When a Ga dangling bond (backed by three N) with added SH near the interface of Al2SiO5 on GaN(0001) (depth 0.8 Å in the GaN, Ga-polar (0001) face against Al2SiO5, interface 1) is calculated with HISS (remark: one site in one model; the site was built around H, so may be tight; a lower structure may be missing; the passivant also bonds to other atoms; includes a wider rearrangement of the stack; its depth differs with its charge; not checked against measurements), the binding energy (positive if bound) relative to a free SH radical, Fermi level at the VBM of GaN is 2.31 eV and the passivation energy relative to a free SH radical (positive for binding), mid-gap Fermi level in GaN is 0.29 eV.